Calculated properties

Sb replacing Si at the Σ3 (112)[11̄0] symmetrical tilt grain boundary in C1 CoSi₂, solute replacing Si at 1.2 Å from the GB plane, coverage of 1 atom per 1.04 nm² | DFT-r2SCAN (remark: not checked against measurements) | E_seg relative to a substitutional site in bulk CoSi₂ (negative if bound): -0.02 eV